{"formula": "Ba3 Cu1 Pd3", "case": "thin (001)-oriented layer, roughly 15 angstroms thick, using the ordered phase's crystallographic axes, outermost palladium atoms replaced by platinum", "xc": "PBEsol", "electronic DOS in a window of about ±0.2 eV centered on the Fermi energy [states/eV per atom]": 0.316}
{"formula": "Hf5 Nb1 Rh4", "sg": "P4/mmm", "xc": "HSE06", "calculated band gap E_g [eV]": 0.00}
{"formula": "Cd1 Pb3 S4", "sg": "Pm-3m", "xc": "SCAN+rVV10", "remark": "doubtful: the cell and its end members may not have kept one structure", "mixing enthalpy with respect to Fm-3m PbS and Fm-3m CdS [meV/atom]": 53.88}
{"formula": "C3 Nb1 Ta1 Ti2(11-20) surface", "sg": "R3m", "case": "thickness t = 6.2 Å", "xc": "PET-OMat-S (machine-learned potential)", "surface energy [J/m2]": 2.92}
{"formula": "As2 Au2 Ba1 Ca1", "sg": "P-3m1", "xc": "r2SCAN", "remark": "doubtful: it includes the strain energy of another functional's geometry", "enthalpy of formation [eV per atom]": -1.05}
{"formula": "ScAlO3", "sg": "P21/m", "case": "(010) surface, 8.1 Å film", "xc": "PBEsol", "surface energy [J/m2]": 1.58}
{"formula": "Br5 I1 In2 K2", "sg": "P1", "xc": "LDA", "remark": "doubtful: it includes the strain energy of another functional's geometry", "mixing enthalpy with respect to R3 KInI3 and R3 KInBr3 [meV/atom]": 5.131}
{"formula": "Cu2 S1 Te1", "sg": "P4mm", "case": "isolated sheet, 2 layers thick", "xc": "r2SCAN+D3(BJ)", "energy of cleavage [J/m2]": 0.68}
{"formula": "triclinic CuWO4", "sg": "P-1", "case": "Nb substituting for W, 1 in 4", "xc": "r2SCAN", "remark": "not the ground state; doubtful: two programs disagree under PBEsol", "total spin moment m_s of the cell [μ_B]": 3.018}
{"formula": "Ir5 Mg1 W4(110) surface", "sg": "P4/mmm", "case": "thickness t = 7.9 Å", "xc": "PBEsol", "surface energy [J/m2]": 3.40}
{"formula": "NbVO5", "sg": "Pmn21", "xc": "rVV10", "incompressibility [GPa]": 121}
{"formula": "K4ICl3", "sg": "Pm-3m", "xc": "PBEsol", "density [g/cc]": 2.355, "average nearest-neighbor distance ⟨d_NN⟩ [Å]": 3.250, "cell length a [Å]": 6.501, "mean nearest-neighbour (NN) distance of chlorine for a coordination number of 6 [Å]": 3.250, "mean nearest-neighbour (NN) distance of iodine for a coordination number of 6 [Å]": 3.250}